Calculated properties

| Compound | Symmetry | Case | Method | Remark | Surface energy [J/m2] |
|---|---|---|---|---|---|
| trigonal CoAg2Cu3 | P-3m1 | (11-20) slab, 8.0 Å film | DFT (PBEsol) | - | 1.4 |
| orthorhombic Ti5VRh6 | Immm | (001) slab, 6.0 Å film | BEEF-vdW | doubtful: it includes the strain energy of another functional's geometry | 2.1 |
| orthorhombic Sc2MnRh3 | Cmmm | (100) slab, 8.7 Å film | MACE-MPA-0 (machine-learned potential) | - | 1.7 |
| trigonal IrCo3Ni2 | P3m1 | (11-20) slab, 5.1 Å film | HISS | doubtful: it includes the strain energy of another functional's geometry | 1.8 |
| orthorhombic NbPtSi | Pnma | (010) slab, 5.7 Å film | r2SCAN meta-GGA | - | 2.4 |
| orthorhombic PtSnSe | Pca21 | (100) slab, 12.5 Å film | DFT (PBEsol) | - | 1.1 |
| orthorhombic Co3B | Pnma | (100) slab, 12.7 Å film | DFT (PBEsol) | - | 3.2 |
| tetragonal CoNiCu | P4/nmm | (100) slab, 3.7 Å film | r2SCAN meta-GGA | doubtful: it includes the strain energy of another functional's geometry | 2.3 |
| orthorhombic Cd2HgS3 | Cmc21 | (100) slab, 6.2 Å film | r2SCAN meta-GGA | - | 0.4 |
| trigonal Fe2Ni7 | P-31m | (0001) slab, 6.0 Å film | optB88-vdW | doubtful: it includes the strain energy of another functional's geometry | 2.3 |
| tetragonal CsHS | I4/m | (101) slab, 12.0 Å film | r2SCAN meta-GGA | - | 0.2 |
| rock-salt SrS | - | (110) slab, 8.4 Å film | HISS | doubtful: it includes the strain energy of another functional's geometry | 0.9 |